| compound | system | method | mean Bader charge of Ta [e] | mean Bader charge of Zr [e] | mean Bader charge of Mg [e] | mean Bader charge of O [e] |
|---|---|---|---|---|---|---|
| monoclinic (P21/c) ZrO2 with Mg on 6.25% of the cation sites and Ta on 12.5% of the cation sites | stress-free, one quasi-random Zr26Ta4Mg2O64 cell | r²SCAN+rVV10 | 3.02 | 2.68 | 1.78 | -1.33 |